1. Sn$_{5}$Ge$_{3}$Si$_{4}$ in P3m1, -3% uniaxial deformation along [1-100]: PET-OMat-S (machine-learned potential) total energy per atom referenced to zero strain 6.244 meV/atom, axial stress under uniaxial loading (tensile positive) -2.386 GPa
2. Al2PAs in Cc: PBE+D3(BJ) theoretical band gap 1.5 eV